When a surface Si atom (bonded to 4 N; 2.9 Å below the surface's top heavy atom; one of 9 alike) of β-Si₃N₄(0001) slab terminated by 6.0 NH₂ and 6.0 NH per square nanometer of surface is calculated with r2SCAN+rVV10, the smallest bonded Si–N distance is 1.71 angstrom and the maximum Si–N bond length is 1.74 angstrom. When a surface Si atom (bonded to 4 N; 2.6 Å below the surface's top heavy atom) of amorphous Si2N2O with 1.7 NH2, 3.4 OH and 3.4 NH per nm² is calculated with r2SCAN+rVV10 (remark: one small patch, and a learned potential made the glass; the surface is metastable, as it has a lower form), the smallest bonded Si–N distance is 1.71 angstrom and the maximum Si–N bond length is 1.78 angstrom. When a Si atom (in C5H15N2Si; bonded to 2 N and C, and to O of the surface) of the adsorbed product of the step O-H* + SiMe2(NMe2)2 → O-SiMe(NMe2)2* + CH4 on SiO₂(101) (α-cristobalite, single SiOH: 4.9 nm⁻²) (surface coverage 0.61 nm⁻²) is calculated with r2SCAN+rVV10 (remark: the product may have lower forms), the smallest bonded Si–N distance is 1.70 angstrom, the maximum Si–N bond length is 1.75 angstrom, the interatomic distance between bonded Si and C atoms is 1.86 angstrom, the Si–O bond length to the surface is 1.64 angstrom and the vertical distance above the highest heavy atom of the adsorbate-free surface is 1.6 angstrom. We ran r2SCAN+rVV10 on a Si atom (bonded to 2 N and 2 C) of intact adsorbed SiMe2(NMe2)2 on amorphous HfO2 with 6.7 OH per nm² (coverage 0.84 per nm²) (remark: one small patch, and a learned potential made the glass) and found that its smallest bonded Si–N distance is 1.71 angstrom, its maximum Si–N bond length is 1.81 angstrom, its smallest bonded Si–C distance is 1.85 angstrom, its maximum Si–C bond length is 1.88 angstrom and its vertical distance above the highest heavy atom of the adsorbate-free surface is 0.4 angstrom. When a Si atom (bonded to 3 N, and to Ni of the surface) of intact adsorbed SiH(NMe2)3 on pristine NiSi(010) in the Pnma setting with b as the smallest lattice parameter (surface coverage 0.89 nm⁻²) is calculated with r2SCAN+rVV10 (remark: the thin slab distorts; the surface is metastable, as it has a lower form; at best metastable, as a reacted form is lower), the smallest bonded Si–N distance is 1.71 angstrom, the maximum Si–N bond length is 1.95 angstrom, the Si–Ni bond length to the surface is 2.29 angstrom and the vertical distance above the highest heavy atom of the adsorbate-free surface is 2.5 angstrom.